First-principles data

one adsorbed titanium atom at a step with a triangular microfacet (B type) on the (0001) surface of hafnium by transition-state theory on RPBE with PBEsol's prefactor (remark: the same calculation in r2SCAN+rVV10 missed its lab check on barriers; functionals disagree on its spin; the prefactor is assumed, and may be tenfold off) => per-path rate constant for interlayer exchange down the step at 25 °C 1e+07 s⁻¹, per-path rate constant for interlayer exchange down the step at 100 °C 1.2e+08 s⁻¹, per-path rate constant for interlayer exchange down the step at 250 °C 2e+09 s⁻¹, per-path rate constant for interlayer exchange down the step at 400 °C 9.7e+09 s⁻¹
protonolysis reaction SiH2I2(g) + HN(CH3)2(g) → SiH2IN(CH3)2(g) + HI(g) by collision-limit rate theory on ωB97M-V//ωB97X-D3(BJ) (remark: this method missed its lab check on rates; no saddle was found, and the real rate may be far lower) => common logarithm of an upper bound on the high-pressure-limit reaction probability per collision at 100 °C -1.5, common logarithm of an upper bound on the high-pressure-limit reaction probability per collision at 200 °C -1.4, common logarithm of an upper bound on the high-pressure-limit reaction probability per collision at 300 °C -1.4, common logarithm of an upper bound on the high-pressure-limit reaction probability per collision at 400 °C -1.4
excess nitrogen atom in a-Ti35Si22N43, in one cell, at the highest saddle of the easiest endless path, with nearby atoms Si 1.74, Ti 2.12, Ti 2.19, Ti 2.26, Ti 2.46 Å away, without zero-point energy by RPBE on rescaled r²SCAN geometries (remark: not checked against measurements; exchange with the host's own atoms wasn't searched, and may be easier; for H in metallic glasses such barriers are mostly above the measured ones; a learned potential made the glass) => energy barrier to permeation per permeating atom measured from gas-phase N2 0.42 eV, diffusion energy barrier 2.20 eV
pristine Rh(111), ordered monolayer of the phosphonic acid C10H6F17O3P (R-PO(OH)2 → RPO3* + H2, R = 1H,1H,2H,2H-perfluorodecyl), surface density 2.3 molecules per nm², 1 in each cell by r²SCAN+rVV10 on rev-vdW-DF2 geometries (remark: not checked against measurements) => reaction energy per molecule relative to the uncoated surface and gas-phase molecules (negative = favorable) -1.76 eV, work function Φ of the uncoated substrate 5.24 eV
titanium trialuminide (space group I4/mmm), Cd impurity, rich limits from the elemental reference phases or the onset of spontaneous vacancy formation, neglecting secondary compound phases by r2SCAN meta-GGA (remark: this method missed its lab check; this route is in doubt) => Q (V_Al mechanism, equilibrium, Ti-rich, from the most stable site) 2.80 eV, Al-rich equilibrium activation enthalpy of diffusion via V_Al, with its most stable site as the zero of energy 3.38 eV
Br-substituted H/4H-SiC(000-1) (one H atop each outermost C, 12.2 H per nm² replaced), surface unit cell of 0.98 nm² by r²SCAN+rVV10 (remark: a rebuilt layer, which a real surface needn't reach; on the hexagonally stacked one of this polytype's two terraces) => broken backbonds per supercell 12
OH adsorbate on Cl-modified α-cristobalite SiO2(101) (Cl: 4.9 nm⁻²), not dissociated, surface concentration 0.61E14 cm-2 by r²SCAN+rVV10 (remark: at best metastable, as a reacted form is lower in r2SCAN+rVV10) => energy cost of deforming the surface to its adsorbed geometry 1.31 eV, adsorbate deformation energy 0.00 eV, interaction energy of the deformed adsorbate and surface -1.75 eV, nonlocal correlation contribution to the adsorption energy (dispersion) -0.11 eV, ΔZPE_ads 0.15 eV, largest harmonic wavenumber of the adsorbed species 3698 1/cm
(001) surface of monoclinic WO3, bare at first, after ligand exchange of 3.7 O per nm² at a ratio of 2 F per O, reaction O(surface) + F2(g) → 2 F(surface) + 1/2 O2(g), surface unit cell of 1.08 nm² by rev-vdW-DF2//r²SCAN+rVV10 (remark: not checked against measurements; a rebuilt layer, which a real surface needn't reach) => mean ΔE_rxn from zero up to this coverage -3.75 eV
tetragonal (P42/nmc) ZrO2 with Ti on 12.5% of the cation sites, clamped to the polar phase's (111) plane at +2% biaxial strain, in its own lowest orientation, one quasi-random Zr28Ti4O64 cell by HSE06 on r²SCAN+rVV10 geometries (remark: not checked against measurements; the tetragonal cell is distorted, and is tetragonal only on average) => computed bandgap (counting any defect levels) 4.85 eV
Co-decorated Σ9 [1-10] (221) symmetrical tilt GB in CsCl-type RuAl (Co on Ru sites), 1.25 solutes per nm² of boundary by r2SCAN meta-GGA => shortest cobalt-aluminum distance 2.60 angstrom, shortest cobalt-ruthenium distance 2.69 angstrom, net atomic charge of the Co solute from Bader analysis -0.28 e, grain boundary expansion relative to the clean boundary, measured along the boundary normal 0.01 angstrom, m_Co, magnetic moment of the Co solute 1.77 Bohr magnetons
pristine Pt(111), ordered monolayer of the thiol C11H24OS (R-SH → RS* + ½ H2, R = 11-hydroxyundecyl), surface density 3.75 molecules per nm², 1 in each cell by rev-vdW-DF2 (remark: this kind of calculation missed its lab check; such changes were mostly too negative) => coating-induced work function change -2.23 eV
cubic diamond (carbon), Co substitutional (Co_C), charge 0, spin 1/2, about C2v symmetry, nucleus: C with 3 C at 1.48 to 1.52 Å and 1 Co at 1.73 Å, 1.73 Å from the atom with the most spin, mean of 2 alike by HSE06 hybrid DFT => ¹³C Fermi contact term a 22.8 MHz, ¹³C anisotropic hyperfine parameter b (A∥ = a + 2b) 18.6 MHz, Voronoi spin population of the atom 0.144 electrons, s-orbital spin population in the atom's PAW sphere 0.006 electrons, p contribution to the site's PAW-sphere spin magnetisation 0.090 electrons
reconstructed bare monoclinic HfO2(001) with O then replaced by 2 F at 2.8 per nm², recoil ejection of Hf from the surface, outward kick perpendicular to the surface on the Hf atom (4 Hf-O plus 2 Hf-F surface bonds, 1.21 Å below the top atom), 1.06 nm² supercell at 0 K by RPBE on r²SCAN geometries (remark: not checked against measurements) => neutral Hf removal energy at frozen geometry 23.10 eV
amorphous In-Ga-Zn oxide (In:Ga:Zn = 3:1:1), O atom (bonded to 3 In and 1 Ga; to 2 In and 1 Ga without the defect; 3.15 Å from the defect) at interstitial H (charge -1; as a hydroxyl; nearest metals Zn at 2.3 Å, In at 2.4 Å, In at 2.5 Å, In at 3.0 Å and In at 3.2 Å) by HSE06 on r²SCAN geometries (remark: such values missed their lab check; a learned potential made the glass; it may ionize in a larger cell; metals trap two of the electrons, and in HSE06 such forms are almost never as stable as charge +1) => C_Q(¹⁷O) 2.81 MHz
hexagonal gallium nitride, substitutional As on the N site complexed with substitutional Cd on the Ga site (As_N–Cd_Ga), minimum-energy configuration at every charge state by DD-r²SCAN (remark: its two charges lie on unlike sites or axes; not checked against measurements) => (0/+1) donor level above the valence band 0.60 eV, pressure dependence of the (+1/0) level above E_V, d(E_T − E_V)/dP 1 meV/GPa, d(E_C − E_T)/dp, +1/0 level 36 meV/GPa
encounter complex of Rh(CH2CHCH2)(CO) and HBr en route to the oxidative-addition product RhH(CH2CHCH2)Br(CO) in the gas phase, spin singlet by PBE0-D3(BJ)//ωB97X-D3(BJ) (remark: not checked against measurements) => relative enthalpy at 298 K (vs. separated reactants) -67.5 kJ/mol